First-principles data

monoclinic H2RbSi (C2), +2% biaxial strain in the (100) plane, other dimensions held | DFT-PBEsol | minimum optical phonon frequency ω_min at the Γ point (imaginary modes negative) 53.39 cm^-1 | orientationally averaged electronic relative permittivity εr,∞ 3.475 | zero-frequency electronic refractive index (directional average) 1.864
rhombohedral Al3Si2 (R-3m) | hybrid DFT (HSE06) (remark: doubtful: it includes the strain energy of another functional's geometry) | formation energy from the elements 0.25 eV/atom
monoclinic Ag2AuCoO4 (Pm), on the lattice of Na2AuCoO4 | DFT (r2SCAN) | maximum zone-centre vibrational frequency of the computational cell 636.2 cm^-1 | maximum site-projected spin moment 1.598 Bohr magnetons
ScGe2 (Cmcm), +2% biaxial strain in the (001) plane, other dimensions held | PET-OMat-S (machine-learned potential) | E(ε) − E(0) 7.597 meV per atom | mean in-plane normal stress in the tension-positive convention 3.137 GPa
La4Ni2Zn2BC (I4/mmm) | DFT-PBEsol | mean atomic volume 21.0 A^3/atom
InGa3P2Sb2 (P-4m2) | DFT-PBEsol | bulk modulus K 61 GPa
CoAsTe (Pmn21), on the lattice of IrAsTe | LAK | DOS within ~0.2 eV of EF 0.097 states/eV per atom
tetragonal Ca2F2OSe2Zn2 (I4/mmm) | TASK (remark: doubtful) | CBM effective mass 0.38 m0
trigonal PTe2Y3 (P-3m1) | DFT (r2SCAN) | DOS within ~0.2 eV of EF 0.437 states/eV per atom | directionally averaged bare plasma frequency 3.737 eV | intraband plasma frequency ωp (E ∥ ab) 3.854 eV | Drude plasma energy ħω_p along the c axis 3.491 eV | product of resistivity and electron mean free path, averaged over directions 21.57 10⁻¹⁶ Ω m² | (ρλ)_ab 21.34 10⁻¹⁶ Ω m²
rhombohedral Al4As4MgSe (R3m) | DFT-PBEsol | formation energy from the elements -0.57 eV/atom
Rb2Ca2SbBi (P4mm), +3% uniaxial strain along [100] | DFT-PBEsol | mean atomic volume 41.3 A^3/atom
monoclinic Pb3SnTe4 (C2/m) | WC (remark: doubtful) | CBM effective mass 0.12 m0